Calculated properties

CoFe (space group Cmmm, #65) by LDA -> net magnetic moment 2.06 μB per atom [experimental value: CoFe (CuZn type, Pm-3m): saturation moment per atom = 2.35 μB (0 K, ordered state)]
Co (space group Fm-3m), (001) surface, 5.2 Å film by LDA -> net magnetic moment 1.73 μB per atom
rutile O2V (space group P4_2/mnm, #136) by PBEsol+U -> net magnetic moment 0.33 μB per atom